Calculated properties

With PW91, we obtain for Ag2ReTcO8 [I-4, No. 82] a formation energy per atom of -1.35 eV per atom.
Calculations on Ga6AlInP8 [Pm] with PET-OMAD-S (machine-learned potential) yield a formation energy per atom of -0.39 eV per atom.